Calculations on the reaction N-H* + RuCpEt(CO)2 → N-RuEt(CO)2* + CpH (RuCpEt(CO)2 = dicarbonyl(cyclopentadienyl)(ethyl)ruthenium) on a-Si3N4 with 4.3 NH2/nm² and 4.3 NH/nm² (1.16 nm² cell, gas at 10 Pa) with transition-state theory on ωB97M-V//r2SCAN+rVV10 (remark: not checked against measurements; its edge-sharing tetrahedra may be unusually reactive; one patch of a glass that a learned potential made; the slab has a lower form) yield an Arrhenius desorption energy E_des of the gaseous product, T = 250 °C of 0.65 eV and a log10 of the desorption rate constant of the gaseous product in s⁻¹ at 250 °C of 10.7.
Calculations on the reaction OH* + triazole → C2H2N3* + H2O (triazole = 1,2,4-triazole) on amorphous SiO2 with 4.1 OH per nm² (1.45 nm² cell, gas at 10 Pa) with transition-state theory on r2SCAN+rVV10 (remark: not checked against measurements; one patch of a glass that a learned potential made; the slab has a lower form) yield an Arrhenius desorption energy E_des of the gaseous product, T = 250 °C of 0.63 eV, a log10 of the prefactor of desorption of the gaseous product in s⁻¹ at 250 °C of 15.3 and a log10 of the desorption rate constant of the gaseous product in s⁻¹ at 250 °C of 9.3.
Calculations on the reaction O-H* + SiMe2(nOct)(NMe2) → O-SiMe2(nOct)* + HNMe2 (SiMe2(nOct)(NMe2) = (dimethylamino)dimethyl(octyl)silane) on amorphous Al2O3 with 7.2 OH per nm² (2.22 nm² cell, gas at 10 Pa) with transition-state theory on ωB97M-V//r2SCAN+rVV10 (remark: not checked against measurements; one patch of a glass that a learned potential made; the slab has a lower form) yield an Arrhenius desorption energy E_des of the gaseous product, T = 250 °C of 0.41 eV and a log10 of the desorption rate constant of the gaseous product in s⁻¹ at 250 °C of 12.2.
With transition-state theory on ωB97M-V//r2SCAN+rVV10, we obtain for the reaction [C4H4N]* + HfCp(NMe2)3 → NMe2* + [C4H4N]Hf(C5H5)(NMe2)2 (HfCp(NMe2)3 = (cyclopentadienyl)tris(dimethylamido)hafnium) at a full inhibitor layer of pyrrole (bound by pyrrole + OH* → C4H4N* + H2O; 3.3 per nm²), less one molecule per cell, on a-HfO2 (6.7 OH/nm²) (1.19 nm² cell, gas at 10 Pa) (remark: not checked against measurements; one patch of a glass that a learned potential made; with estimated vibrations) an Arrhenius desorption energy E_des of the gaseous product, T = 250 °C of 1.31 eV and a log10 of the desorption rate constant of the gaseous product in s⁻¹ at 250 °C of 7.7.